With r²SCAN, we obtain for CaSO4 (I41/a) a total magnetic moment per atom of 0.00 μB per atom. Calculations on Laves phase Mg$_{2}$Ir$_{3}$Si with r²SCAN yield a total magnetic moment per atom of 0.00 μB per atom. Calculations on Ca5Zn4Ga (P4/mmm) with r²SCAN yield a total magnetic moment per atom of 0.00 μB per atom. Calculations on the cesium zinc arsenide CsZn2As2 (I4/mmm) with GGA-PBEsol yield a total magnetic moment per atom of 0.00 μB per atom.